Computed values

| crystal | symmetry | case | method | remark | result |
|---|---|---|---|---|---|
| marcasite-type nickel diselenide | Pnnm | (001) slab, 5.4 Å thick film | PBEsol | - | electronic DOS in a window of about ±0.2 eV centered on the Fermi energy 0.532 states/eV per atom |
| Cu1 Ti1 Zr1 | P4/nmm | - | r2SCAN | - | electronic DOS in a window of about ±0.2 eV centered on the Fermi energy 0.622 states/eV per atom |
| MnFe2Co3 | Cmmm | - | LDA | - | electronic DOS in a window of about ±0.2 eV centered on the Fermi energy 1.454 states/eV per atom; spin polarization near the Fermi level -19.05 %; largest atomic spin magnetic moment 2.505 μB |
| Ag3 Au3 Mg2 | Immm | (100) slab, 9.6 Å thick film | mBEEF | doubtful | electronic DOS in a window of about ±0.2 eV centered on the Fermi energy 0.316 states/eV per atom |
| L12 Pt3Sn | Pm-3m | - | mTASK | - | electronic DOS in a window of about ±0.2 eV centered on the Fermi energy 0.262 states/eV per atom; mean magnitude of the group velocity on the Fermi surface 3.388 10⁵ m/s |
| ordered Sb2Se1.5Te1.5 | Immm | (001) slab, 10.8 Å thick film | HSE06 | doubtful | electronic DOS in a window of about ±0.2 eV centered on the Fermi energy 0.296 states/eV per atom |
| Ca4 N1 Sn2 | - | (001)-oriented slab, thickness ≈ 7 Å, indices referred to the ordered cell | MS-PBEl | - | electronic DOS in a window of about ±0.2 eV centered on the Fermi energy 0.561 states/eV per atom |
| Ru1 Ta1 | Cmmm | (010) slab, 10.1 Å thick film | HSEsol | - | electronic DOS in a window of about ±0.2 eV centered on the Fermi energy 0.495 states/eV per atom |
| C4 Ti2 V1 W1 | - | (11-20)-oriented slab, roughly 8 Å in thickness, outermost Ti sites occupied by Nb | LDA | - | electronic DOS in a window of about ±0.2 eV centered on the Fermi energy 0.510 states/eV per atom |
| C1 Mo2 Si1 | P-6m2 | (11-20) slab, 8.9 Å thick film | MS-B86bl | - | electronic DOS in a window of about ±0.2 eV centered on the Fermi energy 0.504 states/eV per atom |
| Al4 Ir2 Mn1 | R-3m | - | rev-vdW-DF2 | - | electronic DOS in a window of about ±0.2 eV centered on the Fermi energy 0.326 states/eV per atom; spin polarization near the Fermi level -22.53 %; largest atomic spin magnetic moment 3.022 μB |
| Cr2 Ti1 | - | (10-10)-oriented slab, film thickness ~8 Å | LDA | - | electronic DOS in a window of about ±0.2 eV centered on the Fermi energy 1.155 states/eV per atom |
| Mn2FeAl3 | P4/mmm | - | PBEsol | - | electronic DOS in a window of about ±0.2 eV centered on the Fermi energy 0.719 states/eV per atom; spin polarization near the Fermi level -46.17 %; polycrystalline shear modulus in the Voigt-Reuss-Hill approximation 96.98 GPa; modulus of elasticity (Hill average) 243.4 GPa; second-order elastic constant C11 278.3 GPa; second-order elastic constant C12 93.60 GPa |
| Al2 Cu2 Zn1 | Pmmn | (100) slab, 6.1 Å thick film | HSE06 | - | electronic DOS in a window of about ±0.2 eV centered on the Fermi energy 0.290 states/eV per atom |
| Cu1 Ti2 W1 | P4/mmm | - | r2SCAN | - | electronic DOS in a window of about ±0.2 eV centered on the Fermi energy 0.918 states/eV per atom; mean magnitude of the group velocity on the Fermi surface 3.485 10⁵ m/s |
| Al2 Ca1 Pt1 | - | (11-20)-oriented slab, ~9 Å thick, indexed on the ordered crystal's axes, outermost Al replaced by In | HISS | - | electronic DOS in a window of about ±0.2 eV centered on the Fermi energy 0.407 states/eV per atom |
| Ge1 Ni1 Zr1 | P63mc | (10-10) slab, 7.1 Å thick film | r2SCAN | - | electronic DOS in a window of about ±0.2 eV centered on the Fermi energy 0.708 states/eV per atom |
| Al3 Ga2 O8 | C2/m | (100) slab, 4.5 Å thick film | r2SCAN | - | electronic DOS in a window of about ±0.2 eV centered on the Fermi energy 0.671 states/eV per atom |
| YFeIrSi2 | I-4m2 | (100) surface, 6.0 Å film | PBEsol | - | electronic DOS in a window of about ±0.2 eV centered on the Fermi energy 0.857 states/eV per atom; largest atomic spin magnetic moment 1.881 μB |
| Fe3Sn | Pm-3m | (111) surface, 4.3 Å film | TM | - | electronic DOS in a window of about ±0.2 eV centered on the Fermi energy 1.174 states/eV per atom; spin polarization near the Fermi level -57.45 %; largest atomic spin magnetic moment 2.547 μB |
| Cu1 La1 Zr1 | Cmcm | (001) slab, 9.9 Å thick film | r2SCAN | - | electronic DOS in a window of about ±0.2 eV centered on the Fermi energy 1.030 states/eV per atom |
| ScHfZn2 | P4/mmm | - | PBEsol | - | electronic DOS in a window of about ±0.2 eV centered on the Fermi energy 0.819 states/eV per atom; mean magnitude of the group velocity on the Fermi surface 2.655 10⁵ m/s; polycrystalline shear modulus in the Voigt-Reuss-Hill approximation 46.82 GPa; modulus of elasticity (Hill average) 122.0 GPa; second-order elastic constant C11 132.2 GPa; second-order elastic constant C12 87.17 GPa |
| Cu1 In1 Y1 | P-62m | (10-10) slab, 6.4 Å thick film | HISS | - | electronic DOS in a window of about ±0.2 eV centered on the Fermi energy 0.874 states/eV per atom |
| Mg2Y3 | P4/mmm | - | HSE06 | - | electronic DOS in a window of about ±0.2 eV centered on the Fermi energy 0.966 states/eV per atom |
| Rh2CoSe6 | - | (100) film, about 9 Å thick (on the ordered crystal's own axes) | PBEsol | doubtful: the average over energy may be far from the value at the Fermi level itself, and can even change the other way | electronic DOS in a window of about ±0.2 eV centered on the Fermi energy 0.655 states/eV per atom |
| Pd1 Sc6 Si2 | P-62m | - | HSE06 | - | electronic DOS in a window of about ±0.2 eV centered on the Fermi energy 0.960 states/eV per atom |
| ZrTa2WC4 | R3m | - | HSE06 | - | electronic DOS in a window of about ±0.2 eV centered on the Fermi energy 0.261 states/eV per atom |
| Cu1 Ga1 Zr1 | F-43m | (110) slab, 8.4 Å thick film | LDA | - | electronic DOS in a window of about ±0.2 eV centered on the Fermi energy 0.668 states/eV per atom |
| Pt1 Rh1 Ti1 Zn1 | I-4m2 | (100) slab, 4.0 Å thick film | HISS | - | electronic DOS in a window of about ±0.2 eV centered on the Fermi energy 0.499 states/eV per atom |
| C3 Nb2 Ti2 | C2/m | (001) slab, 5.3 Å thick film | HSE06 | - | electronic DOS in a window of about ±0.2 eV centered on the Fermi energy 0.518 states/eV per atom |
| Mg1 Ni1 Sc1 | P4/mmm | (110) slab, 6.7 Å thick film | HSE06 | - | electronic DOS in a window of about ±0.2 eV centered on the Fermi energy 0.501 states/eV per atom |
| ordered MgIn0.75Ga0.25 | P4/mmm | (110) slab, 6.8 Å thick film | HSE12 | - | electronic DOS in a window of about ±0.2 eV centered on the Fermi energy 0.425 states/eV per atom |